Computed values

1. MgNb2Rh3 [P4/mmm], (110) surface plane, 8.3 Å film: BEEF-vdW density of states within about 0.2 eV of the Fermi energy 0.863 states/eV per atom